elemental silicon-I, substitutional silver (Ag$_\text{Si}$), charge 0, spin 1/2, about Cs symmetry, nucleus: Si with 4 Si at 2.35 to 2.36 Å, 3.78 Å from the atom with the most spin, mean of 4 alike; DD-PBE0 on HSE06 geometries (remark: not the lowest state that a search found; not HSE06's ground state; may be spin-contaminated; sensitive to the k-mesh); net spin within the atom's Voronoi cell: 0.032 electrons